N2H4 adsorbed on the Mo(110)(2×1)-O surface with O in threefold hollows at 1/2 ML (molecular adsorption, coverage 0.89 nm⁻²) was studied in r2SCAN+rVV10, where its shortest bond from adsorbate N to surface Mo equals 2.31 Å, its largest change in N-N bond length on adsorption equals 0.021 Å and its largest change in N-H bond length on adsorption equals 0.011 Å.
benzotriazole adsorbed on bare β-Mo2N(001) (molecular adsorption, coverage 0.69 nm⁻²) was studied in rev-vdW-DF2 (remark: the surface is metastable, as it has a lower form), where its shortest bond from adsorbate N to surface Mo equals 2.17 Å.